{"compound": "formation of the Br⁺ fragment ion from gaseous OsBr₄⁺ by neutral loss of OsBr₃", "method": "ωB97M-V//ωB97X-D3(BJ)", "remark": "not checked against measurements", "fragmentation energy at 0 K [eV]": 5.19}
{"compound": "gas-phase dissociation ZnEtPh⁺ → ZnEt + Ph⁺", "method": "ωB97M-V//ωB97X-D3(BJ)", "remark": "not checked against measurements", "fragmentation energy at 0 K [eV]": 3.15}
{"compound": "gas-phase dissociation Ir(hfac)(C2H4)2⁺ → Ir(C2H4)2 + hfac⁺ (rearranged)", "system": "hfac: hexafluoroacetylacetonato", "method": "ωB97M-V//ωB97X-D3(BJ)", "remark": "not checked against measurements", "fragmentation energy at 0 K [eV]": 6.34}
{"compound": "gas-phase reaction IrHCl⁻ → IrCl + H⁻", "method": "ωB97M-V//ωB97X-D3(BJ)", "remark": "not checked against measurements", "fragmentation energy at 0 K [eV]": 4.79}
{"compound": "gas-phase dissociation BH(OMe)⁺ → B(OMe) + H⁺", "method": "ωB97M-V//ωB97X-D3(BJ)", "remark": "not checked against measurements", "fragmentation energy at 0 K [eV]": 9.46}
{"compound": "gas-phase dissociation SiH2(iPr)⁻ → SiH(iPr)⁻ + H", "method": "ωB97M-V//ωB97X-D3(BJ)", "remark": "not checked against measurements", "fragmentation energy at 0 K [eV]": 3.34}
{"compound": "unimolecular decomposition of the isolated IrH(PF₃) cation to IrH + PF₃⁺", "method": "ωB97M-V//ωB97X-D3(BJ)", "remark": "not checked against measurements; unsure, as CCSD(T) disagrees; includes a large, rough spin-orbit shift", "fragmentation energy at 0 K [eV]": 5.60}
{"compound": "gas-phase dissociation SiH(OMe)2⁻ → SiH(OMe)⁻ + OCH3", "method": "ωB97M-V//ωB97X-D3(BJ)", "remark": "not checked against measurements", "fragmentation energy at 0 K [eV]": 4.24}
{"compound": "gas-phase dissociation MgCp(NCO)⁺ → Mg(NCO)⁺ + Cp", "method": "ωB97M-V//ωB97X-D3(BJ)", "remark": "not checked against measurements", "fragmentation energy at 0 K [eV]": 2.46}
{"compound": "gas-phase dissociation TaCl5(PMe3)⁺ → TaCl4(PMe3) + Cl⁺", "method": "ωB97M-V//ωB97X-D3(BJ)", "remark": "not checked against measurements", "fragmentation energy at 0 K [eV]": 7.72}
{"compound": "the gas-phase dissociation Sn(SH)⁻ → Sn⁻ + SH", "method": "ωB97M-V//ωB97X-D3(BJ)", "remark": "not checked against measurements", "fragmentation energy at 0 K [eV]": 2.97}
{"compound": "the gas-phase dissociation Mo(PhEt)(CO)2⁻ → Mo(CO)2⁻ + PhEt", "system": "PhEt: ethylbenzene", "method": "ωB97M-V//ωB97X-D3(BJ)", "remark": "not checked against measurements", "fragmentation energy at 0 K [eV]": 3.01}
{"compound": "gas-phase dissociation Zn(NEt2)⁺ → Zn⁺ + NEt2", "method": "ωB97M-V//ωB97X-D3(BJ)", "remark": "not checked against measurements; the ion is at best metastable", "fragmentation energy at 0 K [eV]": 2.72}
{"compound": "gas-phase dissociation MoCp(CO)2⁻ → Mo(CO)2 + Cp⁻", "method": "ωB97M-V//ωB97X-D3(BJ)", "remark": "not checked against measurements; a ground state's spin is unsure", "fragmentation energy at 0 K [eV]": 4.15}
{"compound": "gas-phase dissociation Nb(NtBu)Br2⁻ → Nb(NtBu)Br + Br⁻", "method": "ωB97M-V//ωB97X-D3(BJ)", "remark": "not checked against measurements", "fragmentation energy at 0 K [eV]": 2.86}
{"compound": "gas-phase dissociation ZnEt(NCO)⁺ → ZnEt + NCO⁺", "method": "ωB97M-V//ωB97X-D3(BJ)", "remark": "not checked against measurements", "fragmentation energy at 0 K [eV]": 6.58}
{"compound": "gas-phase reaction AlH₃(CO)⁻ → AlH₂(CO) + H⁻", "method": "ωB97M-V//ωB97X-D3(BJ)", "remark": "not checked against measurements", "fragmentation energy at 0 K [eV]": 3.13}
{"compound": "the gas-phase dissociation SnCl3(SMe)⁻ → SnCl3⁻ + SMe", "method": "ωB97M-V//ωB97X-D3(BJ)", "remark": "not checked against measurements", "fragmentation energy at 0 K [eV]": 0.76}
{"compound": "gas-phase dissociation HfF3(NMe2)⁻ → HfF3⁻ + NMe2", "method": "ωB97M-V//ωB97X-D3(BJ)", "remark": "not checked against measurements", "fragmentation energy at 0 K [eV]": 2.94}
{"compound": "fragmentation of gaseous TiClBr₃⁺ to TiClBr₂⁺ and a neutral Br atom", "method": "ωB97M-V//ωB97X-D3(BJ)", "remark": "not checked against measurements", "fragmentation energy at 0 K [eV]": 1.48}
{"compound": "formation of the O⁺ fragment ion from gaseous TiOBr₂⁺ by neutral loss of TiBr₂", "method": "ωB97M-V//ωB97X-D3(BJ)", "remark": "not checked against measurements", "fragmentation energy at 0 K [eV]": 9.70}
{"compound": "the gas-phase dissociation HfF4(NHMe2)⁺ (in loosely held pieces) → HfF3(NHMe2) + F⁺", "method": "ωB97M-V//ωB97X-D3(BJ)", "remark": "not checked against measurements", "fragmentation energy at 0 K [eV]": 15.47}
{"compound": "the gas-phase dissociation TiOF2⁻ → TiF2⁻ + O", "method": "ωB97M-V//ωB97X-D3(BJ)", "remark": "not checked against measurements; unsure, as CCSD(T) disagrees", "fragmentation energy at 0 K [eV]": 7.35}
{"compound": "formation of the Br⁺ fragment ion from gaseous GeBr₂I⁺ by neutral loss of GeBrI", "method": "ωB97M-V//ωB97X-D3(BJ)", "remark": "not checked against measurements", "fragmentation energy at 0 K [eV]": 5.24}
{"compound": "gas-phase dissociation GeMe2Br2⁺ → GeMe2Br + Br⁺", "method": "ωB97M-V//ωB97X-D3(BJ)", "remark": "not checked against measurements", "fragmentation energy at 0 K [eV]": 5.74}
{"compound": "gas-phase reaction (SiCl₃)₂O⁻ → SiCl₃OSiCl₂⁻ + Cl", "system": "parent molecule: hexachlorodisiloxane", "method": "ωB97M-V//ωB97X-D3(BJ)", "remark": "not checked against measurements", "fragmentation energy at 0 K [eV]": 2.45}
{"compound": "gas-phase dissociation Co(allyl)(CO)2⁺ → Co(allyl)(CO)⁺ + CO", "method": "ωB97M-V//ωB97X-D3(BJ)", "remark": "not checked against measurements; far from the other functionals; the double hybrid and the other functionals disagree; spin-contaminated", "fragmentation energy at 0 K [eV]": 1.52}
{"compound": "gas-phase dissociation iPr⁺ → CMe2⁺ + H", "system": "parent molecule: isopropyl radical", "method": "ωB97M-V//ωB97X-D3(BJ)", "remark": "not checked against measurements", "fragmentation energy at 0 K [eV]": 4.60}
{"compound": "gas-phase dissociation Zn(OSiMe3)2⁻ → Zn(OSiMe3) + OSiMe3⁻", "method": "ωB97M-V//ωB97X-D3(BJ)", "remark": "not checked against measurements", "fragmentation energy at 0 K [eV]": 2.27}
{"compound": "the gas-phase dissociation Rh(PF3)3⁺ → Rh(PF3)2⁺ + PF3", "method": "ωB97M-V//ωB97X-D3(BJ)", "remark": "not checked against measurements", "fragmentation energy at 0 K [eV]": 1.46}
{"compound": "gas-phase dissociation AlH2(nPr)⁺ → AlH(nPr)⁺ + H", "method": "ωB97M-V//ωB97X-D3(BJ)", "remark": "not checked against measurements", "fragmentation energy at 0 K [eV]": 1.02}
{"compound": "gas-phase dissociation Si(tBu)F3⁺ → SiF3 + tBu⁺", "method": "ωB97M-V//ωB97X-D3(BJ)", "remark": "not checked against measurements", "fragmentation energy at 0 K [eV]": 0.74}